Within PET-OMat-S (machine-learned potential), PdPtTe10 (space group P-1, no. 2) is found to have a volume of 29.9 Å³/atom. Within r2SCAN+SOC, AuCu4In (space group F-43m, no. 216) (remark: doubtful: it includes the strain energy of another functional's geometry) is found to have an energy of formation of -0.03 eV/atom. AlGa2InSb4 (space group R3m, no. 160) was studied in DFT-r2SCAN, where its lowest optical phonon at the zone centre (negative if imaginary) equals 33.76 cm⁻¹, its mean lattice thermal conductivity at 300 K equals 15.43 W/(m K), its lattice thermal conductivity across the c axis at 300 K equals 17.60 W/(m K) and its mean lattice thermal conductivity at 300 K with a single isotope of each element equals 15.67 W/(m K). Within HSE12s, MoPt2-type Ni2V (+0.8% (010) biaxial strain) is found to have a density of states within about 0.2 eV of the Fermi level of 0.631 states/eV per atom, a mean Fermi velocity of 4.856 10⁵ m/s, an energy relative to the unstrained cell of 0.887 meV/atom and a mean in-plane stress, positive in tension of 1.700 GPa.